corundum (Al2O3), Rh interstitial defect, defect charge of +3 by r2SCAN meta-GGA => Bader charge of Al (one atom 1.1 Å from the defect's centre) 2.48 e, Bader charge of O (mean over 3 atoms 1.6 Å from the defect's centre) -1.53 e, Bader charge of O (mean over 3 atoms 2.7 Å from the defect's centre) -1.69 e, Bader charge of O (mean over 3 atoms 2.8 Å from the defect's centre) -1.41 e, Bader charge of Al (mean over 3 atoms 3.1 Å from the defect's centre) 2.51 e, Bader charge of Al (one atom 3.4 Å from the defect's centre) 2.49 e